Simulation summary

DFT (r2SCAN) gives HfPdAgIn (F-43m) a perceptual lightness L* of 70, a colour parameter a* of 7, a b* of 5 and a CIELAB chroma C* of 9. DFT (r2SCAN) predicts that La2Au4InGa3 (P-4m2) has a perceptual lightness L* of 80, a colour parameter a* of -1, a b* of 12 and a CIELAB chroma C* of 12. DFT (r2SCAN) gives SrFe3Ge2 (P6_3/mmc) a perceptual lightness L* of 74, a colour parameter a* of 5, a b* of 6 and a CIELAB chroma C* of 8. r2SCAN+rVV10 predicts that Ta3CSe3 (R-3) has a perceptual lightness L* of 72, a colour parameter a* of -3, a b* of -1 and a CIELAB chroma C* of 3. DFT (r2SCAN) gives HfCoGa2 (I4mm) a perceptual lightness L* of 76, a colour parameter a* of 1, a b* of -1 and a CIELAB chroma C* of 1. DFT (r2SCAN) gives La2Ni2Cu3 (C2/m) a perceptual lightness L* of 79, a colour parameter a* of -1, a b* of 1 and a CIELAB chroma C* of 1. DFT (r2SCAN) predicts that Y2RhSnSi (C2/m) has a perceptual lightness L* of 73, a colour parameter a* of -1, a b* of 1 and a CIELAB chroma C* of 1. DFT (r2SCAN) gives CoPd2Al3 (P4/mmm) a perceptual lightness L* of 69, a colour parameter a* of 13, a b* of 13 and a CIELAB chroma C* of 19. DFT (r2SCAN) predicts that La4Sn2C (I4/mmm) has a perceptual lightness L* of 71, a colour parameter a* of -1, a b* of 1 and a CIELAB chroma C* of 2. DFT (r2SCAN) predicts that Ba2Pd4GaSb3 (P-4m2) has a perceptual lightness L* of 76, a colour parameter a* of -1, a b* of 30 and a CIELAB chroma C* of 30. DFT (r2SCAN) predicts that Sc4Pd2InGa (R-3m) has a perceptual lightness L* of 67, a colour parameter a* of 1, a b* of -1 and a CIELAB chroma C* of 1. DFT (r2SCAN) gives Y4NSeS2 (P2/m) a perceptual lightness L* of 74, a colour parameter a* of -2, a b* of 45 and a CIELAB chroma C* of 45.